Simulation summary

A sheet of rhombohedral Bi1 Hf1 Te1 (space group R-3m, #166) (3-layer slab) was studied in optB88-vdW, where its N(E) within ~0.2 eV of E_F equals 0.466 states/eV per atom.

The (100) surface of Nb2CuSi2 (space group Immm) (3.7 Å film) was studied in WC, where its N(E) within ~0.2 eV of E_F equals 1.123 states/eV per atom.